Crystal; Symmetry; Case; Theory; Remark; Result
tantalum monocarbide; -; thin (110)-oriented layer, ~8 Å thick, outermost Ta replaced by Zr; PBEsol; -; "avg. NN distance rNN 2.055 Å; distance between the outermost atomic planes 6.917 Å; substituent–host NN distance in the slab 2.103 Å"
Al2ZrO5; Cmcm; -; r2SCAN; -; elastic Debye temperature θD 639.8 K
(110) CuIrNi2 surface; Pmmm; 8.4-Å-thick slab; PW91; -; work function φ 5.01 eV
In2SSe; R3m; free-standing 2D crystal, thickness of 2 layers; LDA; doubtful; harmonic average of the effective mass of holes over crystal directions 2.922 m_0